| Crystal | Space group | Method | Result |
|---|---|---|---|
| hexagonal Hf₃Zr₃ZnBi₂ | P6̄2m, #189 | r2SCAN meta-GGA | average Bader charge of Hf 0.78 e; average Bader charge of Zr 0.98 e; average Bader charge of Zn -1.87 e; average Bader charge of Bi -1.70 e |
| monoclinic BaZn₃Ga₂ | C2/m, #12 | r2SCAN meta-GGA | average Bader charge of Ba 1.14 e; average Bader charge of Zn -0.07 e; average Bader charge of Ga -0.47 e |
| tetragonal Ir₅CuGa₄ | P4/mmm, #123 | r2SCAN meta-GGA | average Bader charge of Ir -0.79 e; average Bader charge of Cu 0.33 e; average Bader charge of Ga 0.90 e |
| Bi2MgCoO6 | P21/c | r²SCAN+U | average Bader charge of Bi 2.03 e; average Bader charge of Mg 1.76 e; average Bader charge of Co 1.55 e; average Bader charge of O -1.23 e |